Simulation summary

Q: What does transition-state theory on PBEsol with r2SCAN+rVV10's prefactor give for an Cu self-adatom on Cu(100) (remark: the same calculation in r2SCAN+rVV10 missed its lab check on barriers; the prefactor is assumed, and may be tenfold off)?
A: The single-path rate of place exchange between adatom and surface atom at 25 °C is 0.0011 s⁻¹, the single-path rate of place exchange between adatom and surface atom at 100 °C is 1.5 s⁻¹, the single-path rate of place exchange between adatom and surface atom at 250 °C is 5300 s⁻¹ and the single-path rate of place exchange between adatom and surface atom at 400 °C is 490000 s⁻¹.

Q: What does transition-state theory on r2SCAN+rVV10 with PBEsol's prefactor give for an isolated Mo adatom on Mo(110) with 0.25 ML of Co substituted into the surface layer (remark: not checked against measurements; the added element's arrangement is assumed; the prefactor is assumed, and may be tenfold off)?
A: The single-path rate of place exchange between adatom and surface atom at 25 °C is 2.3e-10 s⁻¹, the single-path rate of place exchange between adatom and surface atom at 100 °C is 6.5e-06 s⁻¹, the single-path rate of place exchange between adatom and surface atom at 250 °C is 0.75 s⁻¹ and the single-path rate of place exchange between adatom and surface atom at 400 °C is 480 s⁻¹.